Simulation summary

Sc8SiSe4S3 [R-3m] | DFT-r2SCAN | absorption cross section per unit volume of a small sphere in water from 400 to 700 nm: 25 μm²/μm³ | absorption cross section per unit volume of a small sphere in water from 700 to 1350 nm: 15 μm²/μm³